{"compound": "the gas-phase ligand exchange Ti(N(CH3)2)2Cl2 + SiH2Cl2 → Ti(N(CH3)2)Cl3 + SiH2ClN(CH3)2", "method": "ωB97M-V//ωB97X-D3(BJ)", "remark": "not checked against measurements; a lower saddle may exist", "enthalpy of the singlet transition state for step 1 of 2 relative to the separated reactants at 298 K [kJ mol⁻¹]": 11.2}